transition-state theory on HSE06-D3(BJ)//r2SCAN+rVV10 with a CCSD(T) cluster correction run on α-cristobalite SiO₂(101) with a single-silanol surface concentration of 4.9 × 10¹⁴ cm⁻², reaction O-SiH3* + MeOH → O-SiH2(OMe)* + H2 (co-reactant's ligand exchange; following O-H* + SiH3(NiPr2) → O-SiH3* + HNiPr2; the grafted Si is bonded to one O of the surface), A_cell = 1.63 nm² (remark: r2SCAN+rVV10 missed its lab check on barriers; a higher saddle may lie on the way) finished: log10 of the first-order rate constant in s⁻¹ for barrier crossing from the adsorbed state at 300 °C = -3.3, log10 of the first-order rate constant in s⁻¹ for barrier crossing from the adsorbed state at 400 °C = -1.3